DFT results

Sc2CuAuGa2 [Pmc21] by LDA (remark: doubtful: it includes the strain energy of another functional's geometry) → enthalpy of mixing ΔH_mix from the Pnma end members ScCuGa and ScAuGa 2.19 meV atom⁻¹